DFT results

With M06-SX, we obtain for cesium rubidium rhodium oxide (CsRb3RhO4) (Cm) (remark: doubtful: it includes the strain energy of another functional's geometry) an energy of mixing from Cs4RhO4 and Rb4RhO4 in the C2/m structure of 7.016 meV/atom.